compound; system; theory; remark; result
indium zinc oxide (amorphous, 1 In per 3 Zn); "O atom (bonded to 1 In and 3 Zn; 3.01 Å from the defect) at an O vacancy holding two H (charge +2; as one H on metal and a hydroxyl; the missing O was bonded to 2 In and 2 Zn; nearest metals Zn at 1.8 Å, Zn at 2.3 Å, In at 2.5 Å, In at 2.6 Å and Zn at 2.8 Å)"; r2SCAN meta-GGA; "such values missed their lab check; a learned potential made the glass; the sign means little, as η is near 1"; "C_Q (e²qQ/h) of ¹⁷O -2.08 MHz; quadrupole asymmetry parameter η 0.98"
amorphous indium gallium zinc oxide with an atomic ratio of In:Ga:Zn = 2:1:1; "O atom (bonded to 1 Ga and 2 Zn; 3.32 Å from the defect) at interstitial H (charge -1; as a hydroxyl; nearest metals Zn at 2.5 Å, Zn at 2.6 Å, In at 2.6 Å, In at 2.8 Å and Ga at 2.8 Å)"; LAK on r2SCAN geometries; "such values missed their lab check; a learned potential made the glass; metals trap two of the electrons, and in HSE06 such forms are almost never as stable as charge +1; includes a lasting rearrangement of the glass"; C_Q (e²qQ/h) of ¹⁷O 3.73 MHz
amorphous indium gallium zinc oxide with an atomic ratio of In:Ga:Zn = 1:2:1; "O atom (bonded to 2 Ga and 1 Zn; to 3 Ga without the defect; 3.90 Å from the defect) at an O vacancy holding one H (charge -1; as H on metal; the missing O was bonded to 3 Ga; nearest metals Ga at 1.4 Å, Zn at 2.0 Å, Ga at 2.3 Å, Zn at 3.0 Å and Ga at 3.2 Å)"; LAK on r2SCAN geometries; "such values missed their lab check; a learned potential made the glass; metals trap two of the electrons, and in HSE06 such forms are almost never as stable as charge +1"; C_Q (e²qQ/h) of ¹⁷O 4.16 MHz
amorphous In-Ga-Zn oxide (In:Ga:Zn = 1:3:2); "O atom (bonded to 1 In and 2 Ga; 2.75 Å from the defect) at an O vacancy holding one H (charge +1; as H on metal; the missing O was bonded to 3 Ga and 1 Zn; nearest metals Ga at 1.8 Å, Ga at 2.2 Å, Ga at 2.3 Å, Zn at 2.3 Å and Ga at 2.9 Å)"; HSE06 on r2SCAN geometries; "such values missed their lab check; a learned potential made the glass"; C_Q (e²qQ/h) of ¹⁷O 5.70 MHz